{"formula": "palladium nickel silicide PdNiSi2", "sg": "Pmn21", "case": "(010) surface plane, 16.1 Å film", "xc": "PBEsol", "surface energy [J/m2]": 1.97}
{"formula": "CoNiCu", "sg": "Imm2", "case": "(100) surface, 3.7 Å film", "xc": "PET-OMat-S (machine-learned potential)", "surface energy [J/m2]": 2.18}
{"formula": "MgSiO3 (magnesium metasilicate)", "sg": "C2/m", "case": "(100) surface plane, 20.7 Å film", "xc": "PBEsol", "surface energy [J/m2]": 1.13}
{"formula": "V2CN", "sg": "P4/mmm", "case": "(110) surface plane, 6.2 Å film", "xc": "PBE", "surface energy [J/m2]": 1.17}
{"formula": "ZrTiO4 (zirconium titanate)", "sg": "Pc", "case": "(010) surface plane, 14.8 Å film", "xc": "LDA", "surface energy [J/m2]": 1.39}
{"formula": "zinc germanide Zn3Ge", "sg": "I4/mmm", "case": "(100) surface plane, 8.1 Å film", "xc": "PBEsol", "remark": "doubtful: it includes the strain energy of another functional's geometry", "surface energy [J/m2]": 0.77}
{"formula": "gamma-TiAl", "sg": "P4/mmm", "case": "(110) surface, 8.0 Å film", "xc": "LDA (VWN)", "remark": "doubtful: it includes the strain energy of another functional's geometry", "surface energy [J/m2]": 1.93}
{"formula": "OsRuAl4", "sg": "C2/m", "case": "(110) surface, 11.8 Å film", "xc": "r2SCAN", "remark": "doubtful: it includes the strain energy of another functional's geometry", "surface energy [J/m2]": 2.57}
{"formula": "BAl2P2As", "sg": "Imm2", "case": "(100) surface plane, 3.7 Å film", "xc": "SCAN", "remark": "doubtful: it includes the strain energy of another functional's geometry", "surface energy [J/m2]": 0.79}
{"formula": "D019 Ti3Sn", "sg": "P63/mmc", "case": "(0001) surface plane, 4.8 Å film", "xc": "AM05", "remark": "doubtful: it includes the strain energy of another functional's geometry", "surface energy [J/m2]": 1.76}
{"formula": "α-quartz silicon dioxide", "case": "(10-10) surface plane, 7.2 Å film", "xc": "r2SCAN", "surface energy [J/m2]": 2.75, "measured": "surface energy = 1.03 J/m² (quartz, single crystal, (10-10) face, fracture surface energy)"}
{"formula": "Mg2Sn (magnesium stannide)", "sg": "P-62m", "case": "(10-10) surface plane, 19.4 Å film", "xc": "PET-MAD-S 1.6 (machine-learned potential)", "surface energy [J/m2]": 0.55}
{"formula": "TaInS2", "sg": "P-6m2", "case": "(11-20) surface, 4.9 Å film", "xc": "PBE", "remark": "doubtful: it includes the strain energy of another functional's geometry", "surface energy [J/m2]": 1.06}
{"formula": "Fe5Co", "sg": "Cmmm", "case": "(010) surface, 12.0 Å film", "xc": "PET-OMat-S (machine-learned potential)", "surface energy [J/m2]": 2.54}
{"formula": "rocksalt lanthanum monoselenide", "sg": "Fm-3m", "case": "(110) surface plane, 8.5 Å film", "xc": "r²SCAN+D3(BJ)", "surface energy [J/m2]": 1.15}
{"formula": "GeSiO4", "sg": "Cmmm", "case": "(100) surface plane, 9.2 Å film", "xc": "PBE", "surface energy [J/m2]": 1.08}
{"formula": "intermetallic AuCuAl4", "sg": "Cmme", "case": "(110) surface plane, 4.4 Å film", "xc": "r2SCAN", "remark": "doubtful: it includes the strain energy of another functional's geometry", "surface energy [J/m2]": 1.04}
{"formula": "MgSnN2 (magnesium tin nitride)", "sg": "P3m1", "case": "(11-20) surface plane, 6.9 Å film", "xc": "PBE", "surface energy [J/m2]": 1.25}
{"formula": "baddeleyite-type NbNO", "sg": "P21/c", "case": "(001) surface plane, 7.6 Å film", "xc": "SevenNet-l3i5 (machine-learned potential)", "surface energy [J/m2]": 1.09}
{"formula": "rocksalt rubidium chloride", "case": "(001) surface plane, 16.4 Å film", "xc": "MS2", "remark": "doubtful: it includes the strain energy of another functional's geometry", "surface energy [J/m2]": 0.12}
{"formula": "WC-type niobium mononitride", "sg": "P-6m2", "case": "(11-20) surface plane, 7.3 Å film", "xc": "PBE", "remark": "doubtful: it includes the strain energy of another functional's geometry", "surface energy [J/m2]": 2.87}
{"formula": "InAl4P3As2", "sg": "R3m", "case": "(11-20) surface plane, 8.0 Å film", "xc": "PBE", "surface energy [J/m2]": 0.70}
{"formula": "RuNiAl2", "sg": "P4/mmm", "case": "(110) surface, 6.4 Å film", "xc": "vdW-DF-cx", "remark": "doubtful: it includes the strain energy of another functional's geometry", "surface energy [J/m2]": 2.44}
{"formula": "fully lithiated graphite (LiC6)", "case": "(10-10) surface plane, 3.7 Å film", "xc": "MACE-MPA-0 (machine-learned potential)", "surface energy [J/m2]": 3.50}
{"formula": "Ni3Ti-type HfPd3", "case": "(0001) surface plane, 11.6 Å film", "xc": "r2SCAN", "remark": "doubtful: it includes the strain energy of another functional's geometry", "surface energy [J/m2]": 1.75}
{"formula": "rocksalt lead(II) selenide", "sg": "Fm-3m", "case": "(110) surface plane, 6.5 Å film", "xc": "revPBE", "remark": "doubtful: it includes the strain energy of another functional's geometry", "surface energy [J/m2]": 0.48}
{"formula": "intermetallic SrHg", "sg": "Pm-3m", "case": "(110) surface plane, 14.2 Å film", "xc": "RPBE", "surface energy [J/m2]": 0.70}
{"formula": "Ru2P (diruthenium phosphide)", "sg": "Fm-3m", "case": "(111) surface plane, 6.3 Å film", "xc": "r²SCAN+rVV10", "remark": "doubtful: it includes the strain energy of another functional's geometry", "surface energy [J/m2]": 2.20}
{"formula": "InGaAsSb", "sg": "P3m1", "case": "(11-20) surface plane, 8.6 Å film", "xc": "PBEsol", "surface energy [J/m2]": 0.31}
{"formula": "sodium lanthanum cadmium phosphide NaLaCd4P4", "sg": "P2/m", "case": "(100) surface plane, 7.0 Å film", "xc": "LDA", "remark": "doubtful: it includes the strain energy of another functional's geometry", "surface energy [J/m2]": 0.64}
{"formula": "guanajuatite (bismuth triselenide)", "case": "(100) surface plane, 11.7 Å film", "xc": "PBE+D3(BJ)", "remark": "doubtful: it includes the strain energy of another functional's geometry", "surface energy [J/m2]": 0.29}
{"formula": "GaAlN2", "sg": "R3m", "case": "(11-20) surface, 4.7 Å film", "xc": "CHGNet 0.3.0 (machine-learned potential)", "surface energy [J/m2]": 1.37}